WMo3Se2Te6 (Cm, monoclinic) by rev-vdW-DF2 → a-axis length 28.41 Å, lattice constant b 3.477 Å, cell length c 6.016 Å, density 7.954 g/cm³, mean nearest-neighbor separation 2.639 Å, β angle of the conventional unit cell 101.4 deg